{"compound": "pre-reaction complex of the gas-phase protolysis In(CH3)3 + H2O2 → In(CH3)2(OOH) + CH4", "system": "singlet state", "method": "r2SCAN-D4//ωB97X-D3(BJ)", "remark": "not checked against measurements", "298 K enthalpy referenced to the isolated reactants [kJ/mol]": -41.0}
{"compound": "ordered Mg0.5Zn0.5Se", "space_group": "P-4m2", "system": "Rh incorporated on the Mg sublattice (Rh_{Mg}), ordered phase of the alloy", "method": "DD-RSH-CAM", "d_min(Rh–Se), q = -1 [Å]": 2.54, "Rh displacement from the ideal lattice site, charge state -1 [Å]": 0.29}
{"compound": "Ru-substituting W at the [001] symmetric tilt Σ5 (210) grain boundary in CsCl-type RuAl", "system": "solute at the most compressed Ru site of the GB, 1 atom per 1.19 nm²", "method": "r2SCAN", "remark": "not checked against measurements", "segregation energy relative to a substitutional site in bulk RuAl (negative = favorable segregation) [eV]": 0.16}
{"compound": "Ir(C2H4)2(acac) adsorbed on Ir(211) precovered with 6.6 CH3 per nm²", "system": "1.82 nm² cell, acac: acetylacetonate", "method": "RPBE//rev-vdW-DF2", "remark": "the same calculation in rev-vdW-DF2 missed its lab check on clean surfaces; it may split as it lands; it binds differently on the clean surface", "ΔΔE_ads vs. clean surface (positive = weaker binding) [eV]": 0.87}